Computed values

| formula | symmetry | theory | formation energy [eV/atom] |
|---|---|---|---|
| KNaLiPd3 | R3m | r2SCAN | -0.2 |